First-principles data

We ran DFT (LDA) on Hf2ZrSSe5 [Cm] (remark: doubtful) and found that its conduction-band effective mass is 0.47 m_0. When In3Al2GaP3As3 [P31m] is calculated with PBE+D3(BJ), the conduction-band effective mass is 0.09 m_0. When a two-dimensional crystal of ZnPS3 [C2/m] (thickness of 2 layers) is calculated with rev-vdW-DF2, the conduction-band effective mass is 0.24 m_0. We ran DFT-r2SCAN on MgZn3O4 [Cmc21] and found that its conduction-band effective mass is 0.25 m_0. When Cd2MgZn3O6 [P1] is calculated with mBJ, the conduction-band effective mass is 0.34 m_0. We ran DFT-PBE on ZrGe2O6 [C222] and found that its conduction-band effective mass is 0.83 m_0. We ran PBE+D3(BJ) on a two-dimensional crystal of gallium(II) selenide [P-6m2] (thickness of 4 layers) and found that its conduction-band effective mass is 0.13 m_0. We ran r2SCAN+rVV10 on Ge4SSe3 [Pm] and found that its conduction-band effective mass is 0.27 m_0. When Na3BSe3 [C2/c] is calculated with r2SCAN+D3(BJ), the conduction-band effective mass is 1.53 m_0. When Na8Ti3SnO12 [C2] is calculated with r2SCAN+D3(BJ), the conduction-band effective mass is 1.26 m_0. When K9Te3HF2 [P-3m1] is calculated with DFT-PBEsol, the conduction-band effective mass is 0.39 m_0. We ran r2SCAN+D3(BJ)-ATM on Al6As5P [P31m] and found that its conduction-band effective mass is 0.31 m_0. We ran DFT (LDA) on HfZrTiGeO8 [I-4] and found that its conduction-band effective mass is 2.09 m_0. We ran DFT (LDA) on a sheet of Mo2S3Te [Cm] (2 layers) and found that its conduction-band effective mass is 0.68 m_0. When B2NP [R3m] is calculated with DFT-r2SCAN, the conduction-band effective mass is 0.40 m_0. We ran DFT-PBEsol on titanium orthosilicate [Pmc2_1] (remark: doubtful) and found that its conduction-band effective mass is 2.20 m_0. When a two-dimensional crystal of Sn2S3Se [Cm] (1L) is calculated with r2SCAN+rVV10, the conduction-band effective mass is 0.35 m_0. We ran DFT (LDA) on ZnSnBr6 [R3] and found that its conduction-band effective mass is 0.48 m_0. When SnGeSe2 [P2_1/m] is calculated with DFT (LDA) (remark: doubtful), the conduction-band effective mass is 0.20 m_0. We ran DFT-PBEsol on Cs6TeSF2 [Fm-3m] and found that its conduction-band effective mass is 0.25 m_0. We ran DFT (LDA) on Ca3MgOF6 [Pmn2_1] and found that its conduction-band effective mass is 0.54 m_0. We ran DFT-PBE on Cd4S3Te [Pmm2] and found that its conduction-band effective mass is 0.08 m_0. When SiGe5N8 [R-3m] is calculated with DFT-PBEsol, the conduction-band effective mass is 0.40 m_0. When Mg3Zn2HgO6 [C2] is calculated with revPBE+D3(BJ), the conduction-band effective mass is 0.24 m_0. When rock-salt MgSe [Fm-3m] is calculated with DFT (LDA), the conduction-band effective mass is 0.28 m_0. We ran DFT-r2SCAN on YF3 [Pm-3m] and found that its conduction-band effective mass is 0.66 m_0. When Ba4HfZrSn2O12 [I4/mmm] is calculated with DFT-PBEsol, the conduction-band effective mass is 0.29 m_0. When La8O4SeS7 [Pm] is calculated with DFT-PBEsol, the conduction-band effective mass is 0.65 m_0. We ran PBEsol+U on HfZrTi2O8 [P422] and found that its conduction-band effective mass is 3.31 m_0. When Be2LaYO5 [Cc] is calculated with revTPSS (remark: doubtful), the conduction-band effective mass is 1.93 m_0. We ran DFT-PBEsol on Y3TlZnAs2P2 [Cmm2] and found that its conduction-band effective mass is 0.69 m_0. When Na2BrF [P4/mmm] is calculated with revPBE, the conduction-band effective mass is 0.44 m_0.